Calculated properties

CsKH₂F₄ (space group I422); r²SCAN (remark: doubtful: it includes the strain energy of another functional's geometry); excess enthalpy over a mechanical mixture of I4/mcm KHF₂ and I4/mcm CsHF₂: 31.41 meV/atom